| Compound | Symmetry | Method | λ at the reflectance dip [nm] | Reflectance at the local minimum of the reflection spectrum [%] |
|---|---|---|---|---|
| scandium zinc germanide (Sc$_2$ZnGe$_2$) | #127 | r2SCAN meta-GGA | 740 | 47 |
| YbPdAuSi2 | I-4m2 | r2SCAN meta-GGA | 420 | 36 |
| intermetallic Y$_2$ZrZn | #123 | r2SCAN meta-GGA | 480 | 48 |
| scandium thallium boride (Sc$_3$TlB) | #221 | r2SCAN meta-GGA | 450 | 38 |
| zirconium niobium nitride (ZrNbN$_2$) | #57 | r2SCAN meta-GGA | 670 | 32 |
| Sr2MgCu3Ge4 | P-4m2 | r2SCAN meta-GGA | 500 | 31 |
| intermetallic Y$_2$Cu$_3$Ga$_4$Al | #115 | r2SCAN meta-GGA | 400 | 45 |
| La2Pd3SnGe4 | P-4m2 | r2SCAN meta-GGA | 710 | 52 |
| intermetallic TaPdPt$_4$ | #12 | r2SCAN meta-GGA | 480 | 56 |
| barium scandium sulfide (BaSc$_2$S$_3$) | #164 | r2SCAN meta-GGA | 500 | 5 |
| intermetallic NiCu$_5$Al$_2$ | #123 | r2SCAN meta-GGA | 470 | 43 |
| intermetallic Ti$_2$Pt$_2$Ag | #127 | r2SCAN meta-GGA | 420 | 41 |
| HfPdAg | I4mm | r2SCAN meta-GGA | 410 | 36 |
| intermetallic Y$_2$RuGa$_3$ | #194 | r2SCAN meta-GGA | 410 | 46 |
| scandium iridium silicide (Sc$_2$IrSi$_2$) | #127 | r2SCAN meta-GGA | 490 | 41 |
| Hf$_3$Ru$_3$SiP$_2$ | #189 | r2SCAN meta-GGA | 740 | 47 |
| intermetallic Ti$_4$WAu$_3$ | #123 | r2SCAN meta-GGA | 720 | 52 |
| HfZr5P6 | C2/m | r2SCAN meta-GGA | 580 | 35 |
| cobalt zinc antimonide (CoZnSb) | #216 | r2SCAN meta-GGA | 480 | 38 |
| intermetallic ScMg$_2$Pd$_5$ | #139 | r2SCAN meta-GGA | 670 | 50 |
| intermetallic SrMg$_2$ZnSn | #107 | r2SCAN meta-GGA | 400 | 47 |
| yttrium scandium boride (YScB$_{12}$) | #123 | r2SCAN meta-GGA | 660 | 12 |
| platinum tin antimonide (Pt$_2$SnSb) | #187 | r2SCAN meta-GGA | 640 | 59 |
| Sr2PdRhN2 | Pmmm | r2SCAN meta-GGA | 520 | 26 |
| ZrPTe | #129 | r2SCAN+rVV10 | 660 | 34 |
| intermetallic La$_4$Ag$_2$GaAl | #166 | r2SCAN meta-GGA | 630 | 54 |
| Pt2In3 | P-3m1 | r2SCAN meta-GGA | 490 | 51 |
| yttrium zirconium tantalum nitride (YZrTaN$_3$) | #11 | r2SCAN meta-GGA | 470 | 29 |
| intermetallic HfMnPt$_2$ | #123 | r2SCAN meta-GGA | 410 | 36 |
| intermetallic LaHfNbIr$_2$ | #119 | r2SCAN meta-GGA | 420 | 40 |
| Sr$_2$Cu$_4$GeP$_3$ | #115 | r2SCAN meta-GGA | 500 | 29 |
| BaCa2Al9 | R-3m | r2SCAN meta-GGA | 390 | 63 |